When the reaction hfac* + N2H4* → Hhfac* + NH2NH* on Rh(100) (Hhfac: hexafluoroacetylacetone (enol), hfac: hexafluoroacetylacetonate) is calculated with optB88-vdW//rev-vdW-DF2 (remark: not checked against measurements), the reaction energy (each species adsorbed separately) is -0.36 eV.